Computed values

[RPA, on RPBE's structures] Fe4Pt(100) slab (I4/m, #87): H adsorption energy (RPA) = -0.49 eV
[RPA, on RPBE's structures] LaNi2Si2(001) slab (I4/mmm, #139): H adsorption energy (RPA) = -0.11 eV, CO adsorption energy E_ads calculated within the random-phase approximation (RPA) = -1.06 eV, adsorption energy difference (H minus CO) in the random phase approximation = 0.96 eV
[RPA, on RPBE's structures] MoPd3(0001) slab (R-3m, #166): H adsorption energy (RPA) = -0.50 eV, CO adsorption energy E_ads calculated within the random-phase approximation (RPA) = -1.34 eV, adsorption energy difference (H minus CO) in the random phase approximation = 0.83 eV
[the study of adsorption in the RPA (on RPBE's orbitals and r2SCAN's structures)] InGa2As3(010) slab (Cc, #9), sites: 1: H adsorption energy (RPA) = 0.68 eV
[RPA, on RPBE's structures] CsPd5As3 (Cmcm), (001) surface, sites: 1: H adsorption energy (RPA) = -0.23 eV, O adsorption energy (RPA) = 0.14 eV, E_ads(H) − E_ads(O) (RPA) = -0.37 eV
[RPA, on RPBE's structures] orthorhombic Ag3Sn(100) slab, sites: 1: H adsorption energy (RPA) = 0.20 eV, Cl adsorption energy (RPA) = -0.82 eV, E_ads(H) − E_ads(Cl) (RPA) = 1.02 eV
[RPA, on RPBE's structures] ordered In0.5Ga0.5Bi(110) slab (I-42d, #122), sites: 1 (remark: relaxed again to a volume 9% larger than its try's): H adsorption energy (RPA) = 0.62 eV
[RPA, on RPBE's structures] Co2PdTe6 (P-31m), (0001) surface: H adsorption energy (RPA) = 0.64 eV
[RPA, on RPBE's structures] Zr4In2N(001) slab (I4_1/amd, #141), sites: 1: H adsorption energy (RPA) = -0.12 eV
[RPA, on RPBE's structures] CaPd2As2(116) slab (I4/mmm, #139): H adsorption energy (RPA) = 0.25 eV
[RPA, on RPBE's structures] Ti4CuN2 (Cmcm), (001) surface, sites: 1: H adsorption energy (RPA) = -1.33 eV
[RPA, on RPBE's structures] TiMoB(010) slab (Cmcm, #63), sites: 1: H adsorption energy (RPA) = -0.72 eV